Computed values

Within PET-MAD-S 1.6 (machine-learned potential), In6P5As (space group #21) (biaxially strained by -0.8% in the (001) plane) is found to have an E(ε) − E(0) of 0.835 meV atom⁻¹ and a mean in-plane stress σ_∥ (positive = tensile) of -0.639 GPa.
MgCdZn4O6 (space group P3m1) (+1% uniaxial strain along [1-100]) was studied in DFT-PBEsol, where its E(ε) − E(0) equals 0.374 meV atom⁻¹ and its uniaxial tensile stress (negative in compression) equals 1.011 GPa.
tin carbide (space group #186) ([1-100]–[11-20] shear strain: +3%) was studied in PET-OMat-S (machine-learned potential), where its E(ε) − E(0) equals 4.105 meV atom⁻¹ and its shear stress equals 2.664 GPa.
Within optB88-vdW, MgZnO2 (space group P3m1) (+1.5% biaxial strain in the (0001) plane) is found to have an E(ε) − E(0) of 3.334 meV atom⁻¹ and a mean in-plane stress σ_∥ (positive = tensile) of 2.570 GPa.
Within Tersoff (force field), C3Si (space group #115) (biaxially strained by +1% in the (001) plane) is found to have an E(ε) − E(0) of 28.55 meV atom⁻¹ and a mean in-plane stress σ_∥ (positive = tensile) of 41.62 GPa.
Within PET-MAD-S 1.6 (machine-learned potential), BPO4 (space group P1) (-1% biaxial strain in the (001) plane) is found to have an E(ε) − E(0) of 1.053 meV atom⁻¹ and a mean in-plane stress σ_∥ (positive = tensile) of -1.710 GPa.
SnSi5C4Ge2 (space group #156) (under uniaxial strain of -0.5% in the [1-100] direction) was studied in PET-OMat-S (machine-learned potential), where its E(ε) − E(0) equals 0.193 meV atom⁻¹ and its uniaxial tensile stress (negative in compression) equals -0.838 GPa.
Within DFT-PBEsol, Ga2CS (space group #156) (under biaxial strain of +3.6% in the (10-10) plane, other dimensions fixed) is found to have an E(ε) − E(0) of 24.09 meV atom⁻¹ and a mean in-plane stress σ_∥ (positive = tensile) of 6.104 GPa.
Within DFT-PBEsol, orthorhombic dicalcium germanide (biaxially strained by -0.5% in the (001) plane) is found to have an E(ε) − E(0) of 0.346 meV atom⁻¹ and a mean in-plane stress σ_∥ (positive = tensile) of -0.325 GPa.
Within SevenNet-l3i5+D3(BJ) (machine-learned potential), MoWS2Se2 (space group #156) ([11-20]–[0001] shear strain: +2.4%) is found to have an E(ε) − E(0) of 0.291 meV atom⁻¹ and a shear stress of 0.199 GPa.
A sheet of PdPtSe2S2 (+1.5% uniaxial strain along a shortest lattice vector) was studied in DFT-PBE, where its E(ε) − E(0) equals 1.669 meV atom⁻¹ and its uniaxial stress as force per unit width (positive for tension) equals 0.770 N/m.
Within PET-OMAD-S (machine-learned potential), ZrNbPb2O6 (space group #225) (under uniaxial strain of +1.5% in the [110] direction) is found to have an E(ε) − E(0) of 1.102 meV atom⁻¹ and a uniaxial tensile stress (negative in compression) of 1.751 GPa.
Within DFT-PBE, GeSi2O6 (space group C2) (+1.5% biaxial strain in the (001) plane, other dimensions held) is found to have an E(ε) − E(0) of 1.143 meV atom⁻¹ and a mean in-plane stress σ_∥ (positive = tensile) of 1.222 GPa.
rutile magnesium fluoride (space group #136) (biaxially strained by -3.6% in the (001) plane) was studied in DFT-PBEsol, where its E(ε) − E(0) equals 19.07 meV atom⁻¹ and its mean in-plane stress σ_∥ (positive = tensile) equals -7.549 GPa.
Within DFT-PBE, GaIn3SbP3 (space group #160) (under biaxial strain of -1.5% in the (0001) plane, other dimensions fixed) is found to have an E(ε) − E(0) of 5.113 meV atom⁻¹ and a mean in-plane stress σ_∥ (positive = tensile) of -2.072 GPa.
Within PET-OMat-S (machine-learned potential), Ru5Cu2Al7 (space group P4/mmm) (+2.4% biaxial strain in the (001) plane) is found to have an E(ε) − E(0) of 14.00 meV atom⁻¹ and a mean in-plane stress σ_∥ (positive = tensile) of 6.862 GPa.
MoSTe (space group #160) (biaxially strained by +3% in the (0001) plane) was studied in PBE+D3(BJ), where its E(ε) − E(0) equals 21.61 meV atom⁻¹ and its mean in-plane stress σ_∥ (positive = tensile) equals 5.619 GPa.
Al3In2NP4 (space group #8) (biaxially strained by +2% in the (010) plane) was studied in MACE-MPA-0 (machine-learned potential), where its E(ε) − E(0) equals 8.626 meV atom⁻¹ and its mean in-plane stress σ_∥ (positive = tensile) equals 3.365 GPa.
Within CHGNet 0.3.0 (machine-learned potential), ZnCdTe2 (space group #156) (biaxially strained by +0.75% in the (0001) plane) is found to have an E(ε) − E(0) of 0.384 meV atom⁻¹ and a mean in-plane stress σ_∥ (positive = tensile) of 0.225 GPa.
Ag2AsO3F (space group #15) (under uniaxial strain of -1.5% in the [100] direction) was studied in SevenNet-0 (machine-learned potential), where its E(ε) − E(0) equals 0.266 meV atom⁻¹ and its uniaxial tensile stress (negative in compression) equals -0.346 GPa.
Within PBE+D3(BJ), InSb3S6 (space group R3m) (+6.75% shear strain between [11-20] and [1-100]) is found to have an E(ε) − E(0) of 8.995 meV atom⁻¹ and a shear stress of 1.808 GPa.
Within AM05, Al3P2As (space group #44) (uniaxially strained by +2% along [001], zero transverse strain) is found to have an E(ε) − E(0) of 3.148 meV atom⁻¹ and a uniaxial tensile stress (negative in compression) of 2.361 GPa.
Within DFT-PBEsol, Cd3SeTe2 (space group I-4m2) (-1.6% biaxial strain in the (001) plane) is found to have an E(ε) − E(0) of 2.410 meV atom⁻¹ and a mean in-plane stress σ_∥ (positive = tensile) of -0.689 GPa.
Ge2N2O (space group #36) (biaxially strained by +1.5% in the (001) plane) was studied in DFT-PBE, where its E(ε) − E(0) equals 3.391 meV atom⁻¹ and its mean in-plane stress σ_∥ (positive = tensile) equals 2.888 GPa.